Compound; Symmetry; Theory; Remark; Result
C3 Hf2 Zr1; P3̄m1, No. 164; r2SCAN meta-GGA; -; "optical reflectivity R at 450 nm 39 %; optical reflectivity R at 550 nm 43 %; optical reflectivity R at 633 nm 46 %; optical reflectivity R at 650 nm 46 %"
Fe1 Ga1 Ir1 Ta1; F4̄3m, No. 216; r2SCAN meta-GGA; -; mean atomic volume 14.3 Å³/atom
C1 La1 Mg1 Y2; P4/mmm, No. 123; r2SCAN meta-GGA; -; "C 2p PDOS per atom integrated over occupied states 3.4; centre of gravity of the occupied C 2p states with respect to the Fermi energy -1.79 eV"
Cr9 Mn3 S16; R3m, No. 160; r2SCAN meta-GGA; -; "3d-projected local density of states at the Fermi level per eV per manganese atom 0.039; 3d-projected local density of states at the Fermi level per eV per chromium atom 0.24; 3p-projected local density of states at the Fermi level per eV per sulfur atom 0.079"
Au2 Cu1 Ti1; Pmmm, No. 47; r2SCAN meta-GGA; -; "electric field gradient Vzz at Ti 2.45 ×10²¹ V/m²; Ti quadrupolar asymmetry parameter ηQ 0.18; magnitude of CQ(Ti) 14.7 MHz; highest Ti NQR frequency 3.13 MHz; electric field gradient Vzz at Cu 0.82 ×10²¹ V/m²; Cu quadrupolar asymmetry parameter ηQ 0.46"
As1 O5 V1; P2₁/c, No. 14; r2SCAN meta-GGA; -; "electric field gradient Vzz at V 1.37 ×10²¹ V/m²; V quadrupolar asymmetry parameter ηQ 0.09; magnitude of CQ(V) 1.72 MHz; highest V NQR frequency 0.368 MHz; electric field gradient Vzz at As -3.13 ×10²¹ V/m²; As quadrupolar asymmetry parameter ηQ 0.99"
Al2 B1 Ru2 Y1; P4/mmm, No. 123; r2SCAN meta-GGA; -; density of electronic states at εF 0.39 per eV per atom
Li2Cd5O5; C2/m; r2SCAN meta-GGA; -; "average Bader charge of Li 0.89 e; average Bader charge of Cd 0.97 e; average Bader charge of O -1.32 e"
Fe4 Hf1 Zn1; F4̄3m, No. 216; r²SCAN + spin-orbit coupling; -; spin-only magnetisation 1.22 T
Ag1 Sc2 Sn4; I4/mmm, No. 139; r2SCAN meta-GGA; -; "Sc 3d PDOS per atom integrated over occupied states 1.9; centre of gravity of the occupied Sc 3d states with respect to the Fermi energy -1.96 eV; Ag 4d PDOS per atom integrated over occupied states 9.8; centre of gravity of the occupied Ag 4d states with respect to the Fermi energy -5.31 eV; Sn 5s PDOS per atom integrated over occupied states 1.5; centre of gravity of the occupied Sn 5s states with respect to the Fermi energy -7.55 eV"
Cl6 Mn2 Sr1; P3̄1m, No. 162; r²SCAN+U+rVV10; -; average spin moment per Mn atom including induced moments 5 μ_B
Hf2CBi2; R-3m; r²SCAN+rVV10; -; "spectral width of the indefinite-permittivity range 0.35 eV; mean imaginary part of the interband dielectric function from 800 to 2500 nm 18"
Ag1 Br5 Cu1 Na1; C2/c, No. 15; r²SCAN+U+rVV10; -; "Bader volume averaged over Na sites 11.1 Å3; Bader volume averaged over Ag sites 17.9 Å3; Bader volume averaged over Cu sites 14.8 Å3; Bader volume averaged over Br sites 35.9 Å3"
F1 La4 N3; Cmmm, No. 65; HSE06 hybrid DFT; -; calculated band-gap energy 0.00 eV
Co4 Fe1 Ga3; P4/mmm, No. 123; r2SCAN meta-GGA; metallic, and in good metals electrons carry most of the heat; "bulk/shear modulus ratio 1.91; longitudinal sound velocity 5.96 km/s; shear sound velocity 3.31 km/s; Debye sound velocity vD 3.69 km/s; Debye temperature TD 484 K; minimal lattice thermal conductivity (k_min) 1.4 W m⁻¹ K⁻¹"
Pt6 Rh2 Zn1; P4₂/mnm, No. 136; r2SCAN meta-GGA; -; "volume-normalized absorption cross section of a small nanosphere in water (400–700 nm) 12 μm²/μm³; volume-normalized absorption cross section of a small nanosphere in water (700–1350 nm) 2.5 μm²/μm³"
C₃₄H₂₆Co₂N₈O₁₀; P1̄, No. 2; HSE06 hybrid DFT; -; calculated band-gap energy 3.93 eV
Au1 C2 Ge1 Sc4; P6̄m2, No. 187; r2SCAN meta-GGA; -; "unscreened Drude plasma energy 3.47 eV; smallest eigenvalue of the unscreened plasma frequency tensor 0.92 eV; lowest bulk plasmon energy 12.69 eV; solar energy absorption of an opaque layer 49 %; T_lum (film thickness 10 nm) 22 %; spectral width of the indefinite-permittivity range 0.28 eV"
NaSb2; C2/m; r²SCAN+rVV10 shifted to the HSE06 gap; -; "refractive index extrapolated to infinite wavelength 4.10; ε∞ 16.8; refractive index at 589 nm 4.56; long-wavelength birefringence 0.897; Δn(589 nm) 1.362; energy at which direct absorption first reaches 1 per micrometre 0.91 eV"
Ca2 Mn1 O6 Ta1; P2₁/m, No. 11; r²SCAN+U; -; "hole effective mass mh* at 9° from [100] 4.0 m₀; effective hole mass parallel to b 8.2 m₀; hole eff. mass (9° from ab-plane normal) 22 m₀"
Al1 Ir1 Pd1 Ti1; I4̄m2, No. 119; r2SCAN meta-GGA; -; bandgap calculated with spin–orbit coupling (SOC) 0.00 eV
La2RuGa6; Fm-3m; r2SCAN meta-GGA; -; "imaginary dielectric function ε2 (interband only) at 3 eV 16; imaginary dielectric function ε2 (interband only) at 5 eV 10"
Br8 Li1 V2; C2/m, No. 12; r²SCAN+U+rVV10; -; "V–Br nearest-neighbor distance 2.31 Å; Li–Br nearest-neighbor distance 2.71 Å"
Y6C3SeS2; C2/m; r²SCAN + spin-orbit coupling; -; r2SCAN+SOC band gap 0.09 eV